Computed values

Sc4Pt2PdAg (space group No. 166), Pt_Pd^0, relative to the pure elements, supercell of 32 atoms; hybrid DFT (HSE06) (remark: doubtful: it includes the strain energy of another functional's geometry); defect formation enthalpy ΔH_f -0.61 eV
Hf3ZrC4 (space group P4/mmm), neutral C vacancy (next to 5 Hf and 1 Zr), 32-atom cell; hybrid DFT (HSE06); N(E) within ~0.4 eV of E_F 0.144 states/eV per atom
TiTaMoCo (space group No. 216); DFT (r2SCAN); enthalpy of formation -0.19 eV/atom
Y4SiSe3 (space group No. 139), (100) face, 14.3 Å thick layer; DFT (PBEsol); N(E) within ~0.2 eV of E_F 0.378 states/eV per atom
Sc3Rh2In3 (space group No. 189), Ag_Rh, 1 in every 6 substituted; hybrid DFT (HSE06) (remark: doubtful); substitution energy 1.36 eV
Hf3Cu5 (space group No. 123); DFT (r2SCAN); N(E) within ~0.4 eV of E_F 0.534 states/eV per atom
β-As2Te3 (space group No. 166), In_Te (3-fold site), 1 in every 21 substituted; SCAN+rVV10; theoretical E_LUMO − E_HOMO 0.000 eV
Ti2Pd2InBi (space group I-42d); DFT (PBEsol); bulk elastic modulus 121 GPa